First-principles data

With r2SCAN+rVV10, we obtain for the reaction Si-N + CH3OH → Si-OCH3 + H-N of one molecule with one Si-N bond in amorphous Si2N2O (at one 1.74 Å bond picked for a low product, with the attacked Si bonded to 1 O and 3 N, and the leaving N to 3 Si at angles of 115° and 121° to the bond, with the molecule beside it, before it reacts) (remark: a learned potential made the glass; other bonds change too) a distance from the attacked Si to the leaving N of 1.75 Å, a distance from the attacked Si to the molecule's O of 4.91 Å, a distance from the molecule's O to the transferred H of 1.00 Å and a distance from the leaving N to the transferred H of 5.53 Å.

Calculations on the reaction Si-N + HCl → Si-Cl + H-N of one molecule with one Si-N bond in Si52N56H16 supercell representing Si-rich amorphous SiN:H with 13 at% H (at one 1.78 Å bond picked for a low transition state, with the attacked Si bonded to 3 N and 1 Si, and the leaving N to 3 Si at angles of 103° and 113° to the bond, with the molecule beside it, before it reacts) with r2SCAN+rVV10 (remark: the glass is a bond-switching model) yield a distance from the attacked Si to the leaving N of 1.79 Å, a distance from the attacked Si to the molecule's Cl of 3.61 Å, a distance from the molecule's Cl to the transferred H of 1.30 Å and a distance from the leaving N to the transferred H of 2.11 Å.